Within HSEsol, ZnGeO3 [Pnma] is found to have a theoretical minimum direct band gap of 3.945 eV. the (110) SrLa₄Ag₅ surface [P4/mmm] (film thickness 8.0 Å) was studied in HISS, where its mean density of states in a window of roughly ±0.2 eV centred on EF equals 0.762 states/eV per atom. Within HSE06, Zr-site Hf (Hf_Zr) in Zr₂AuB₂ [Cmmm] (on 1 of 12 sublattice sites) is found to have a mean density of states in a window of roughly ±0.4 eV centred on EF of 0.377 states/eV per atom. the (010) HfZrGe₂ surface [Pmc2₁] (film thickness 10.7 Å) was studied in rev-vdW-DF2 (remark: doubtful: it includes the strain energy of another functional's geometry), where its surface energy γ equals 2.3 J m-2. Within HSE06, Se-site Te (Te_Se) (2-fold site) in Ga₅P₃Se₃ [Pm] (on 1 of 9 sublattice sites) is found to have a substitutional energy of 0.7 eV. The (110) surface of GaNbO4 [I41md] (9.3 Å film) was studied in HSEsol, where its ionization potential (IP) equals 9.1 eV. the (110) AgCuAu₂Sn₂ surface [Cmme] (film thickness 5.3 Å) was studied in HSE06, where its theoretical energy gap equals 0.0 eV. Within r²SCAN+rVV10, Mo2Cr3C2 [C2/m] is found to have a mean density of states in a window of roughly ±0.4 eV centred on EF of 0.660 states/eV per atom.